Calculated properties

BiOS [I4/mmm] was studied in r2SCAN, where its mass density equals 7.53 g/cc, its decomposition energy (negative if stable) equals 86 meV atom⁻¹ and its cohesive energy (E_coh) equals 3.56 eV per atom.
L21 Co2TiAl was studied in r2SCAN, where its mass density equals 6.50 g/cc, its decomposition energy (negative if stable) equals -82 meV atom⁻¹, its cohesive energy (E_coh) equals 5.02 eV per atom and its electronic density of states at the Fermi level N(E_F) equals 0.25 per eV per atom.
Ag7Cd6 [No. 166] was studied in r²SCAN+rVV10, where its mass density equals 9.55 g/cc, its decomposition energy (negative if stable) equals 70 meV atom⁻¹, its cohesive energy (E_coh) equals 2.32 eV per atom and its electronic density of states at the Fermi level N(E_F) equals 0.30 per eV per atom.
Within r²SCAN+rVV10, Rb4CdP2 [No. 166] is found to have a mass density of 3.09 g/cc, a decomposition energy (negative if stable) of -63 meV atom⁻¹ and a cohesive energy (E_coh) of 2.11 eV per atom.
KCu2TaSe4 [No. 40] was studied in r2SCAN, where its mass density equals 5.24 g/cc, its decomposition energy (negative if stable) equals -1 meV atom⁻¹ and its cohesive energy (E_coh) equals 4.20 eV per atom.
Cu2HfSe3 [C2/m] was studied in r²SCAN+rVV10, where its mass density equals 7.36 g/cc, its decomposition energy (negative if stable) equals -2 meV atom⁻¹ and its cohesive energy (E_coh) equals 4.69 eV per atom.
Within r2SCAN, Sm2GeO2(BO3)2 [No. 15] is found to have a mass density of 5.60 g/cc and a decomposition energy (negative if stable) of 134 meV atom⁻¹.
Within r2SCAN, La2Pt2O7 [No. 227] is found to have a mass density of 8.85 g/cc and a cohesive energy (E_coh) of 5.66 eV per atom.
Sr16Pd19Zn12B [No. 187] (without spin polarization) was studied in r2SCAN, where its mass density equals 6.17 g/cc, its cohesive energy (E_coh) equals 3.28 eV per atom and its electronic density of states at the Fermi level N(E_F) equals 0.388 per eV per atom.
TaBSe [No. 166] was studied in optB86b-vdW, where its mass density equals 9.97 g/cc, its decomposition energy (negative if stable) equals -48 meV atom⁻¹ and its electronic density of states at the Fermi level N(E_F) equals 0.19 per eV per atom.
Within HSEsol, In15BTe8S16 [No. 8] is found to have a mass density of 4.52 g/cc and a decomposition energy (negative if stable) of 38 meV atom⁻¹.
Within r2SCAN, Sc2BiTe [No. 194] is found to have a mass density of 6.70 g/cc, a decomposition energy (negative if stable) of 15 meV atom⁻¹, a cohesive energy (E_coh) of 4.25 eV per atom and an electronic density of states at the Fermi level N(E_F) of 0.62 per eV per atom.
Mg31Ru32TlP32 [No. 8] was studied in PBEsol, where its mass density equals 6.18 g/cc, its decomposition energy (negative if stable) equals 18 meV atom⁻¹ and its electronic density of states at the Fermi level N(E_F) equals 0.43 per eV per atom.
Within r²SCAN+rVV10, Ba3MgTl [Pmc21] is found to have a mass density of 4.67 g/cc, a decomposition energy (negative if stable) of 65 meV atom⁻¹, a cohesive energy (E_coh) of 2.39 eV per atom and an electronic density of states at the Fermi level N(E_F) of 0.84 per eV per atom.
La8Ir24Ga15Al [No. 35] was studied in r2SCAN, where its mass density equals 13.32 g/cc, its decomposition energy (negative if stable) equals 4 meV atom⁻¹, its cohesive energy (E_coh) equals 5.94 eV per atom and its electronic density of states at the Fermi level N(E_F) equals 0.57 per eV per atom.
Ba8Y3BiSb4O24 [No. 221] was studied in r²SCAN+rVV10, where its mass density equals 6.73 g/cc, its decomposition energy (negative if stable) equals 3 meV atom⁻¹ and its cohesive energy (E_coh) equals 5.65 eV per atom.
Within r²SCAN+rVV10, IrIn16Ga15Sb32 [No. 44] is found to have a mass density of 5.77 g/cc, a decomposition energy (negative if stable) of 58 meV atom⁻¹, a cohesive energy (E_coh) of 3.05 eV per atom and an electronic density of states at the Fermi level N(E_F) of 0.10 per eV per atom.
In4SnSe8 [No. 81] was studied in r²SCAN+rVV10, where its mass density equals 5.27 g/cc, its decomposition energy (negative if stable) equals 32 meV atom⁻¹ and its cohesive energy (E_coh) equals 3.33 eV per atom.
Gd2LuNi9 [No. 166] was studied in r2SCAN, where its mass density equals 10.03 g/cc, its decomposition energy (negative if stable) equals 19 meV atom⁻¹, its cohesive energy (E_coh) equals 4.86 eV per atom and its electronic density of states at the Fermi level N(E_F) equals 0.71 per eV per atom.
Hf7WO16 [No. 1] was studied in r2SCAN, where its mass density equals 10.59 g/cc, its decomposition energy (negative if stable) equals 70 meV atom⁻¹ and its cohesive energy (E_coh) equals 7.60 eV per atom.
Within r2SCAN, FeCo6Al5 [Cmmm] is found to have a mass density of 6.62 g/cc, a decomposition energy (negative if stable) of 31 meV atom⁻¹, a cohesive energy (E_coh) of 4.70 eV per atom and an electronic density of states at the Fermi level N(E_F) of 0.31 per eV per atom.
Within r2SCAN, La8Ge5Se [No. 82] is found to have a mass density of 6.31 g/cc, a decomposition energy (negative if stable) of 27 meV atom⁻¹, a cohesive energy (E_coh) of 4.93 eV per atom and an electronic density of states at the Fermi level N(E_F) of 0.72 per eV per atom.
Ta5C4 [No. 12] was studied in r2SCAN, where its mass density equals 14.53 g/cc, its decomposition energy (negative if stable) equals 25 meV atom⁻¹, its cohesive energy (E_coh) equals 8.50 eV per atom and its electronic density of states at the Fermi level N(E_F) equals 0.27 per eV per atom.
cinnabar HgTe was studied in optB86b-vdW, where its mass density equals 8.78 g/cc and its decomposition energy (negative if stable) equals -75 meV atom⁻¹. In experiments on HgTe (zincblende, F-43m), the density is 8.12 g/cm³ (calculated from unit cell).